[transition-state theory on rev-vdW-DF2//r2SCAN+rVV10 (no better than guessing on published processes)] bare Ru(0001) versus amorphous TiO2 with 4.1 OH per nm², initial uptake of bis(2,4-dimethylpentadienyl)ruthenium with no inhibitor, precursor at 10 Pa (remark: this method missed its lab check on sticking probabilities; first steps on ideal surfaces, not a film's selectivity; one patch of a glass that a learned potential made; the limits are for a further step that takes 1 s or no time; this approach missed its lab check on selectivity; uptake on Ru(0001) may be too high): lower limit of log10 of the uptake rate on Ru(0001) over that on TiO2 (150 °C) = 2.1, upper limit of log10 of the uptake rate on Ru(0001) over that on TiO2 (150 °C) = 5.2